First-principles data

Formula & Space group & Case & Method & Remark & top zone-centre optical mode [cm-1] \\
\hline
Mg$_{2}$ZrIn & P4/mmm, No. 123 & - & DFT-PBEsol & without LO-TO splitting & 238 \\
PbHgS$_{2}$ & P3m1, No. 156 & keeping the CdHgS$_{2}$ lattice & DFT-r2SCAN & without LO-TO splitting & 324 \\